Task: estimate the r²SCAN + SOC result for p-type transport in orthorhombic YMoN3 (Ama2, #40) (remark: The undoped crystal's own electrons and holes change the coefficient by 10 μV/K or more up to 10¹⁸ per cm³ at 900 K, and the second set's often at heavier doping and lower temperature too. Those values hang on the gap, and on giving electrons and holes the same relaxation time. r2SCAN usually makes a gap too narrow. HSE06 gives these bands a gap of 1.98 eV).
Answer: Seebeck coefficient S at T = 600 K and doping concentration 1e+18 cm⁻³ 752 μV K⁻¹, Seebeck coefficient S at T = 600 K and doping concentration 1e+19 cm⁻³ 554 μV K⁻¹, Seebeck coefficient S at T = 600 K and doping concentration 1e+20 cm⁻³ 357 μV K⁻¹ and Seebeck coefficient S at T = 600 K and doping concentration 1e+21 cm⁻³ 164 μV K⁻¹

Q: What does r²SCAN + SOC give for electron transport in monoclinic InB5O8(OH)2 (C2, #5)?
A: The Seebeck coefficient S at T = 600 K and doping concentration 1e+18 cm⁻³ is -617 μV K⁻¹, the Seebeck coefficient S at T = 600 K and doping concentration 1e+19 cm⁻³ is -419 μV K⁻¹, the Seebeck coefficient S at T = 600 K and doping concentration 1e+20 cm⁻³ is -228 μV K⁻¹ and the Seebeck coefficient S at T = 600 K and doping concentration 1e+21 cm⁻³ is -72 μV K⁻¹.

Task: estimate the HSE06 + SOC result for electron transport in tetragonal TlS (I4/mcm, #140).
Answer: Seebeck coefficient S at T = 600 K and doping concentration 1e+18 cm⁻³ -569 μV K⁻¹, Seebeck coefficient S at T = 600 K and doping concentration 1e+19 cm⁻³ -372 μV K⁻¹, Seebeck coefficient S at T = 600 K and doping concentration 1e+20 cm⁻³ -191 μV K⁻¹ and Seebeck coefficient S at T = 600 K and doping concentration 1e+21 cm⁻³ -84 μV K⁻¹

Q: What does r²SCAN + SOC give for electron transport in beta-MgSO4?
A: The Seebeck coefficient S at T = 600 K and doping concentration 1e+18 cm⁻³ is -497 μV K⁻¹, the Seebeck coefficient S at T = 600 K and doping concentration 1e+19 cm⁻³ is -301 μV K⁻¹ and the Seebeck coefficient S at T = 600 K and doping concentration 1e+20 cm⁻³ is -126 μV K⁻¹.

Q: What does r²SCAN + SOC give for electron transport in orthorhombic Hg2ZnS3 (Cmc21, #36) (remark: The undoped crystal's own electrons and holes change the coefficient by 10 μV/K or more up to 10¹⁸ per cm³ at 900 K, and the second set's often at heavier doping and lower temperature too. Those values hang on the gap, and on giving electrons and holes the same relaxation time. r2SCAN usually makes a gap too narrow. HSE06 gives these bands a gap of 1.25 eV)?
A: The Seebeck coefficient S at T = 600 K and doping concentration 1e+18 cm⁻³ is -281 μV K⁻¹ and the Seebeck coefficient S at T = 600 K and doping concentration 1e+19 cm⁻³ is -120 μV K⁻¹.

Q: What does r²SCAN + SOC give for p-type transport in monoclinic C6H6CaCl2N2O (Pc, #7) (remark: The holes are so heavy that they may hop rather than move in bands, which the calculation assumes)?
A: The Seebeck coefficient S at T = 600 K and doping concentration 1e+18 cm⁻³ is 805 μV K⁻¹, the Seebeck coefficient S at T = 600 K and doping concentration 1e+19 cm⁻³ is 607 μV K⁻¹, the Seebeck coefficient S at T = 600 K and doping concentration 1e+20 cm⁻³ is 409 μV K⁻¹ and the Seebeck coefficient S at T = 600 K and doping concentration 1e+21 cm⁻³ is 213 μV K⁻¹.

Task: estimate the r²SCAN+U + SOC result for electrons in Ni2Sc2O7 (Fd-3m) (remark: The undoped crystal's own electrons and holes change the coefficient by 10 μV/K or more up to 10¹⁹ per cm³ at 900 K, and the second set's often at heavier doping and lower temperature too. Those values hang on the gap, and on giving electrons and holes the same relaxation time. HSE06 gives these bands a gap of 1.99 eV).
Answer: Seebeck coefficient S at T = 600 K and doping concentration 1e+18 cm⁻³ -643 μV K⁻¹, Seebeck coefficient S at T = 600 K and doping concentration 1e+19 cm⁻³ -445 μV K⁻¹, Seebeck coefficient S at T = 600 K and doping concentration 1e+20 cm⁻³ -252 μV K⁻¹ and Seebeck coefficient S at T = 600 K and doping concentration 1e+21 cm⁻³ -94 μV K⁻¹

Task: estimate the hybrid DFT (HSE06) result for electron transport in γ-Sr3WO6.
Answer: Seebeck coefficient S at T = 600 K and doping concentration 1e+18 cm⁻³ -687 μV K⁻¹, Seebeck coefficient S at T = 600 K and doping concentration 1e+19 cm⁻³ -488 μV K⁻¹, Seebeck coefficient S at T = 600 K and doping concentration 1e+20 cm⁻³ -292 μV K⁻¹ and Seebeck coefficient S at T = 600 K and doping concentration 1e+21 cm⁻³ -99 μV K⁻¹